Computed values

Compound & System & Method & Remark & E$_f$(E$_F$,electrode) relative to molecular N$_2$ and molecular O$_2$ [eV] \\
\hline
N on O's site in a stack of amorphous HfO$_2$ between TiN(001) electrodes & 3-fold Hf-coordinated site in a-HfO$_2$, 4.5 Å from the electrode's outermost plane at interface 1, 8.6×10¹³ cm⁻² & r2SCAN & one site in one model; the defect moves or rebonds away from this site; includes a wider rearrangement of the stack; not checked against measurements & 2.88 \\